Simulation summary

1. clean (0001) surface of ruthenium, surface Ru atom (bonded to 9 Ru, and to 2 C of the adsorbate; 0.1 Å below the adsorbate-free surface's top heavy atom; one of 3 alike) beside the adsorbed product of the step C5H5* → C5H4* + H* (earlier: Cp is adsorbed alone), adsorbate coverage of 0.99 per nm²: r²SCAN+rVV10 (remark: the product may have lower forms) shortest bond length Ru-Ru 2.54 Å, longest bond length Ru-Ru 2.74 Å, shortest bond length Ru-C (to the adsorbate) 2.10 Å, longest bond length Ru-C (to the adsorbate) 2.37 Å